Computed values

low-density amorphous InGaZnO₄ (5.53 g/cm³), O atom (bonded to 2 In and 2 Zn at 2.04 to 2.22 Å), sample 2, generated by quenching, no defect introduced by r²SCAN with semicore states (remark: such values missed their lab check; a learned potential made the glass; the sign means little, as η is near 1) => electric quadrupole coupling constant C_Q of the O-17 nucleus 2.84 MHz